| formula | system | theory | remark | result |
|---|---|---|---|---|
| Al/Cu-terminated η2-CuAl(001) (axes b < c < a) with adsorbed cyclo[CH2CH2CH2CHCH] | - | rev-vdW-DF2 | this method missed its lab check | adsorption energy (negative if bound) -1.30 eV; formation energy (against CH4(g) and H2(g)) 3.51 eV |
| RuF4/Al-terminated RuAl(100) with an C precoverage of 7.4 nm⁻² | surface cell area 1.07 nm² | r²SCAN+rVV10//rev-vdW-DF2 | the same calculation in rev-vdW-DF2 missed its lab check on clean surfaces; the surface itself rearranges; the layer rearranges into a lower form than its reference; the search may have missed a lower arrangement of the layer | adsorption energy (negative if bound) -8.27 eV; change in adsorption energy from the clean surface (positive if weaker) 0.23 eV |
| AlEt3 adsorbed on bare GaAs(110) | adsorbed without dissociation, 0.74/nm² | r²SCAN+rVV10 | this method missed its lab check; partly dissociated, with a bond stretched by over 18%; counts from the monomer, though the vapour can be largely dimers | adsorption energy (negative if bound) -1.60 eV |
| dicobalt hexacarbonyl tert-butylacetylene adsorbed on Si(100)-(2×1), with one NH2 and one H on each dimer, and every NH2 on the same side of the row | adsorbed without dissociation, 0.42/nm² | RPBE-D3//r²SCAN+rVV10 | not checked against measurements | adsorption energy (negative if bound) -0.69 eV |